Computed values

Task: estimate the transition-state theory on optB88-vdW//r²SCAN+rVV10 result for the reaction RuCp2 → Ru(C5H5)* + C5H5* (opening one of the surface's Si-O bonds; RuCp2 = bis(cyclopentadienyl)ruthenium) on amorphous SiO2 bearing 4.1 fluorine atoms per square nanometer (1.45 nm² cell, gas at 10 Pa) (remark: r2SCAN+rVV10 missed its lab check on sticking probabilities; one patch of a glass that a learned potential made; the slab has a lower form).
Answer: activation energy for reaction out of the adsorbed state from the Arrhenius equation at 250 °C 3.23 eV, base-10 logarithm of the unimolecular rate constant from the adsorbed state in s⁻¹ at 250 °C -18.5, log10 of the reverse rate constant in s⁻¹ at 250 °C 11.3 and log10 of the forward rate per site in s⁻¹ at 250 °C, ignoring the reverse reaction -23.8

Task: estimate the rev-vdW-DF2//r²SCAN+rVV10 result for the reaction C5H15N2Si* → CH3* + C4H12N2Si* at a full inhibitor layer of tris(dimethylamino)(methyl)silane (bound by SiMe(NMe2)3 → SiC5H15N2* + C2H6N*; 1.3 per nm²) on bare Mo(110) (1.54 nm² cell) (remark: r2SCAN+rVV10 missed its lab check on layers' densities and losses; the products may lie far above their lowest places).
Answer: ΔE_rxn (adsorbed products) 0.31 eV

Q: What does transition-state theory on rev-vdW-DF2//r²SCAN+rVV10 give for bis(ethylcyclopentadienyl)ruthenium adsorbed on a full inhibitor layer of butanethiol (bound by BuSH + NH2* → C4H9S* + NH3; 3.4 per nm²) on (2×1)-reconstructed Si(100) with each dimer capped by one NH2 and one H (NH2 groups all on the same side of the row) (1.18 nm² cell) (remark: not checked against measurements; with estimated vibrations)?
A: The common logarithm of k_des in s⁻¹ for the molecularly adsorbed species leaving intact at 150 °C is 12.2.

Task: estimate the r²SCAN+rVV10 result for the reaction O-[C3H9Si]* + LaCp3 → O-La(C5H5)2* + [C3H9Si]C5H5 (LaCp3 = tris(cyclopentadienyl)lanthanum) at a full inhibitor layer of (dimethylamino)trimethylsilane (bound by SiMe3(NMe2) + H* → SiC3H9* + C2H7N; 2.5 per nm²) on amorphous HfO2 with 6.7 OH/nm² (1.19 nm² cell) (remark: not checked against measurements; one patch of a glass that a learned potential made).
Answer: TS energy relative to separated reactants 2.10 eV, surface reaction barrier starting from the adsorbed state 3.23 eV, reaction energy with the products still adsorbed, referenced to the separated reactants 0.56 eV and overall energy change of reaction from isolated reactants to isolated products 0.53 eV

Task: estimate the transition-state theory on optB88-vdW//r²SCAN+rVV10 result for the reaction Hf(MeCp)2Me2 → C14H19Hf* + H* (by C-H scission; Hf(MeCp)2Me2 = dimethylbis(methylcyclopentadienyl)hafnium) on clean Cu(111) (1.48 nm² cell, gas at 10 Pa) (remark: r2SCAN+rVV10 missed its lab check on sticking probabilities; assumes that the H is carried off).
Answer: log10 of the net turnover frequency in s⁻¹ at 150 °C, neglecting competing reactions -5.0, log10 of the net turnover frequency in s⁻¹ at 250 °C, neglecting competing reactions -4.1, log10 of the net turnover frequency in s⁻¹ at 350 °C, neglecting competing reactions -3.5 and log10 of the net turnover frequency in s⁻¹ at 450 °C, neglecting competing reactions -3.0

Q: What does r²SCAN+rVV10 give for the reaction C8H11O3Si* + H2 → C8H12O3Si + H* at a full inhibitor layer of trimethoxy(phenyl)silane (bound by SiPh(OMe)3 + H* → SiC8H11O2* + CH4O; 1.8 per nm²) on amorphous Al2O3 with 7.2 OH/nm² (1.11 nm² cell) (remark: crowded by its periodic images; one patch of a glass that a learned potential made; the slab has a lower form)?
A: The H–O separation at the saddle point for the bond that forms is 1.14 Å, the H–Al separation at the saddle point for the bond that forms is 1.76 Å, the transition-state distance of the cleaved H-H bond is 1.14 Å and the lower limit of the transition-state imaginary frequency is 968 1/cm.

Task: estimate the transition-state theory on optB88-vdW//r²SCAN+rVV10 result for (cyclopentadienyl)tris(dimethylamido)hafnium adsorbed on a full inhibitor layer of (dimethylamino)dimethyl(octyl)silane (bound by SiMe2(nOct)(NMe2) → SiC12H28N* + ½ H2; 1.9 per nm²), less one molecule per cell, on bare Ru(0001) (1.57 nm² cell) (remark: not checked against measurements; a better pose may have been missed; the inhibitors move aside, over an unknown barrier; the reference layer relaxed to a lower form; with estimated vibrations).
Answer: Arrhenius parameter E_a of molecular desorption at 250 °C 1.36 eV, common logarithm of k_des in s⁻¹ for the molecularly adsorbed species leaving intact at 150 °C 2.9, common logarithm of k_des in s⁻¹ for the molecularly adsorbed species leaving intact at 250 °C 6.0 and common logarithm of k_des in s⁻¹ for the molecularly adsorbed species leaving intact at 350 °C 8.1

Task: estimate the transition-state theory on r²SCAN+rVV10 result for the reaction [C5H4N]* + Mo(CO)6 → [C5H4N]Mo(CO)5* + CO at a full inhibitor layer of pyridine (bound by pyridine → C5H4N* + ½ H2; 4.5 per nm²), less one molecule per cell, on clean TiN (100) facet (1.78 nm² cell, gas at 10 Pa) (remark: not checked against measurements; from a constrained structure, not a true saddle; its electronic state is in doubt; the final products' energy is unknown; with estimated vibrations).
Answer: log10 of the net turnover frequency in s⁻¹ at 150 °C, neglecting competing reactions -44.2, log10 of the net turnover frequency in s⁻¹ at 250 °C, neglecting competing reactions -36.1 and log10 of the net turnover frequency in s⁻¹ at 350 °C, neglecting competing reactions -30.6

Task: estimate the transition-state theory on rev-vdW-DF2//r²SCAN+rVV10 result for the reaction MoO2(acac)2 → MoO(acac)2* + O* (MoO2(acac)2 = bis(acetylacetonato)dioxomolybdenum) at a full inhibitor layer of acetic acid (bound by AcOH → C2H3O2* + ½ H2; 7.4 per nm²), less one molecule per cell, on clean W(110) (1.48 nm² cell, gas at 10 Pa) (remark: not checked against measurements; from a constrained structure, not a true saddle; its electronic state is in doubt; the inhibitors move aside, over an unknown barrier; with estimated vibrations).
Answer: activation energy for reaction out of the adsorbed state from the Arrhenius equation at 250 °C 1.67 eV, base-10 logarithm of the unimolecular rate constant from the adsorbed state in s⁻¹ at 250 °C -7.0, log10 of the reverse rate constant in s⁻¹ at 250 °C -5.6 and log10 of the forward rate per site in s⁻¹ at 250 °C, ignoring the reverse reaction -16.5